Calculated properties

PBEsol+DMFT predicts that Fe5Al8 (I-43m) has a maximum dynamically screened moment of a d shell in the paramagnetic state of 1.314 μB and a largest equal-time local magnetic moment of any d shell of 2.055 μB.